When C3H6N8O (P21/c) (at 1 GPa) is calculated with r²SCAN+D3(BJ), the lowest zone-centre optic mode frequency (negative when imaginary) is 55.95 1/cm. When La2FeIr4Ge3 (P-4m2) is calculated with r2SCAN (remark: not the ground state), the lowest zone-centre optic mode frequency (negative when imaginary) is 62.31 1/cm. When Fe3Al2Si (P-3m1) is calculated with PBEsol, the lowest zone-centre optic mode frequency (negative when imaginary) is 214.8 1/cm. When Hf4CrCN4 (I4mm) is calculated with SevenNet-l3i5 (machine-learned potential), the lowest zone-centre optic mode frequency (negative when imaginary) is 68.45 1/cm. When CaAg5AlGa (Cmcm) is calculated with PET-OMat-S (machine-learned potential), the lowest zone-centre optic mode frequency (negative when imaginary) is 34.56 1/cm. We ran r²SCAN+D3(BJ) on C2N4O4S3 (C2/c) (at 3 GPa) and found that its lowest zone-centre optic mode frequency (negative when imaginary) is 60.48 1/cm. We ran PBEsol on MgLi2SiS4 (I-42m) and found that its lowest zone-centre optic mode frequency (negative when imaginary) is 110.7 1/cm. We ran MACE-MPA-0 (machine-learned potential) on CrNi3 (P63/mmc) (remark: not the ground state) and found that its lowest zone-centre optic mode frequency (negative when imaginary) is 137.9 1/cm. We ran r2SCAN on MnCoF6 (R-3) (remark: not the ground state) and found that its lowest zone-centre optic mode frequency (negative when imaginary) is 130.2 1/cm. When Rh5Cu4 (I4/mmm) is calculated with MACE-MPA-0 (machine-learned potential), the lowest zone-centre optic mode frequency (negative when imaginary) is 110.5 1/cm. When Pt3ZnSb2 (Cmcm) is calculated with MACE-MPA-0 (machine-learned potential), the lowest zone-centre optic mode frequency (negative when imaginary) is 37.43 1/cm. When Y3Sc3AsTe5 (Cm) is calculated with PET-MAD-S 1.6 (machine-learned potential), the lowest zone-centre optic mode frequency (negative when imaginary) is 49.65 1/cm. When B3Al5As3P5 (R3m) is calculated with PET-MAD-S 1.6 (machine-learned potential), the lowest zone-centre optic mode frequency (negative when imaginary) is 48.83 1/cm. We ran MACE-MPA-0 (machine-learned potential) on LaNi4Ge (Cmmm) and found that its lowest zone-centre optic mode frequency (negative when imaginary) is 90.80 1/cm. When HfNb4 (C2/m) is calculated with PET-OMAD-S (machine-learned potential), the lowest zone-centre optic mode frequency (negative when imaginary) is 66.25 1/cm. We ran SevenNet-l3i5 (machine-learned potential) on rock-salt indium mononitride (Fm-3m) (biaxially strained by -2.4% in the (001) plane, cell otherwise fixed) and found that its lowest zone-centre optic mode frequency (negative when imaginary) is 238.6 1/cm.